Crystal; Functional; Electronic permittivity by r2SCAN
scheelite-type sodium technetate(VII); r2SCAN; 3.07